Calculated properties

A surface O atom (bonded to C of the adsorbate; 2.3 Å above the adsorbate-free surface's top heavy atom) beside reacted Cr(CO)6 (split into C4CrO4 (on Ir), CO2 (with O from the slab, with no bond to the surface) and CO (on Ir)) on Ir(111) with one fcc-bound O atom per four top-layer Ir atoms (2×2 periodicity) (coverage = 0.98/nm2) was studied in r²SCAN+rVV10 (remark: other products may be lower), where its oxygen–carbon bond distance to the adsorbate equals 1.16 Å. Within HISS, As-on-Al substitution close to the Al2O3/In0.5Ga0.5As(001) interface, In0.5Ga0.5As cation-terminated (2.1 Å into the amorphous Al2O3 from interface 1, the upper cation-terminated (001) face of In0.5Ga0.5As against Al2O3, at a site bonded to 6 O) (remark: one site in one model; shallow levels aren't counted; includes a wider rearrangement of the stack) is found to have a most stable defect charge state with the Fermi energy at the valence-band maximum of In0.5Ga0.5As of 2 e and a stable defect charge state at E_F = E_C of In0.5Ga0.5As of 0.00 e. Within G0W0@ωB97X-D3(BJ)//ωB97X-D3(BJ), gaseous AlCl(NMe3) (name: chloro(trimethylamine)aluminium) (remark: not checked against measurements) is found to have an E_B of occupied level 8 (numbered from the HOMO, degenerate levels grouped) of 15.0 eV, an E_B of occupied level 9 (numbered from the HOMO, degenerate levels grouped) of 16.9 eV, an E_B of occupied level 10 (numbered from the HOMO, degenerate levels grouped) of 17.5 eV, an E_B of occupied level 11 (numbered from the HOMO, degenerate levels grouped) of 20.8 eV, an E_B of occupied level 12 (numbered from the HOMO, degenerate levels grouped) of 23.6 eV and an E_B of occupied level 13 (numbered from the HOMO, degenerate levels grouped) of 23.9 eV. (110) cleavage through a layer of interstitial H in cubic InP (F-43m) (H at 2.03 atoms per nm² = 1 per 2 primitive cells of the plane, no net charge, fracture between atomic planes spaced 2.09 Å, In+P-terminated on both sides) was studied in PBEsol on rescaled r²SCAN geometries (remark: not checked against measurements; may be of another magnetic state), where its W_sep(with H) − W_sep(pure) per H atom for rigid cleavage equals -0.90 eV, its ideal cleavage strength (rigid separation, estimated at the opening where the r2SCAN stress peaks) equals 12.7 GPa and its relative change in maximum cleavage stress with respect to the pristine crystal, estimated at the separation where the r²SCAN traction peaks equals -10.9 %.